Computed values

formula; method; remark; valence offset (film less substrate) [eV]; conduction offset (film less substrate) [eV]
R-3m KPrS2(0001) deposited on P-3m1 SrZn2P2(0001); r²SCAN+rVV10 with HSE06 band edges; 4f levels left out; 0.86; 2.49